Simulation summary

## CrO6VW (P-31c, trigonal)
r2SCAN+U results
average Bader volume of Cr: 7.6 Å3
average Bader volume of V: 8.1 Å3
average Bader volume of W: 8.4 Å3
average Bader volume of O: 11.7 Å3

## Cl6IrPbRb (P-31c, trigonal)
r2SCAN+rVV10 results
average Bader volume of Rb: 28.6 Å3
average Bader volume of Pb: 25.6 Å3
average Bader volume of Ir: 14.9 Å3
average Bader volume of Cl: 32.5 Å3

## C11H11NO5Zn (P-1)
r2SCAN+rVV10 results
average Bader volume of N: 11.4 Å3
average Bader volume of H: 6.4 Å3
average Bader volume of Zn: 9.4 Å3
average Bader volume of C: 9.4 Å3
average Bader volume of O: 15.8 Å3

## AlB3Ni6 (Cmc21, orthorhombic)
DFT-r2SCAN results
average Bader volume of Ni: 11.0 Å3
average Bader volume of Al: 5.6 Å3
average Bader volume of B: 7.9 Å3